With ωB97M-V/SMD//B3LYP-D4 with no outer waters, we obtain for [Bi(C$_{2}$H$_{8}$NO)(OH)(H$_{2}$O)$_{5}$]³⁺(aq) (distorted pentagonal bipyramidal, singlet, ligand bound by 1 alcohol OH, protonated at amine N and coordinated alcohol O; ligand, in any protonation state: ethanolamine) a Wiberg bond order from Bi to the ligand's alcohol OH of 0.22, a Wiberg bond order from Bi to hydroxide of 0.66, a lowest Wiberg bond order from Bi to water of 0.10 and a highest Wiberg bond order from Bi to water of 0.26.